## complex-formation equilibrium Cu(H2O)4⁺ + C3H5NO2S²⁻ = Cu(C3H5NO2S)(H2O)⁻ + 3 H2O in aqueous medium, ligand, in any protonation state: L-cysteinate
ωB97M-V/SMD//B3LYP-D4 with 12 explicit outer waters results
remark: this method missed its lab check; the method's mean absolute error on like measurements is 1.8 log units
lg K for complex formation at 25 °C: 12.7
standard reaction free energy ΔG° at 25 °C: -72.7 kJ mol⁻¹

## reaction [Zn(H3SiO4)(H2O)5]⁺ + H3SiO4⁻ ⇌ [Zn(H3SiO4)2(H2O)3] + 2 H2O in aqueous solution, ligand, in any protonation state: silicate
ωB97M-V/SMD//B3LYP-D4 with no outer waters results
remark: this method missed its lab check; the method's mean absolute error on like measurements is 8.1 log units
lg K for complex formation at 25 °C: 8.9
standard reaction free energy ΔG° at 25 °C: -50.7 kJ mol⁻¹